First-principles data

Within SevenNet-0 (machine-learned potential), MoN2Zr (11-20) [P-6m2, no. 187] (7.3 Å film) is found to have a surface energy per unit area of 0.53 J m⁻².